Computed values

| formula | case | method | remark | result |
|---|---|---|---|---|
| Co-doped Ir(111)/bilayer graphene coincidence interface | one solute atom per 0.83 nm², matched at 13:16 surface cells, rotated by 13.9°, graphene strained by -0.5% and -0.5% | r2SCAN+rVV10 | not checked against measurements; an idealized interface, with no sites tried inside the graphene | free-surface segregation energy from a substitutional site in bulk Ir (negative if bound) (solute on the graphene fracture surface) 3.85 eV |
| Ru at the coincidence interface of Ir(111) with Ti(0001) | one solute atom per 1.02 nm², matched at 16:13 surface cells, rotated by 13.9°, Ti strained by 2.7% and 2.7% | r2SCAN | not checked against measurements; an idealized interface, with no sites tried inside the Ti; the interface's composition is only metastable; a lower structure may exist; the conductor would break within itself first | solute segregation energy to the free Ir fracture surface relative to a substitutional site in bulk Ir (negative if bound) -0.10 eV |